Calculated properties

Q: What does DD-RSH-CAM give for lithium replacing strontium (Li_Sr) in Sr2TbAlSe5 (Cmc2_1) (site at 0 0.12 0, multiplicity 4, Wyckoff letter a) (remark: 4f levels left out)?
A: The (+1/-1) CTL above the VBM is 0.66 eV and the (+1/-1) CTL below the CBM is 2.24 eV.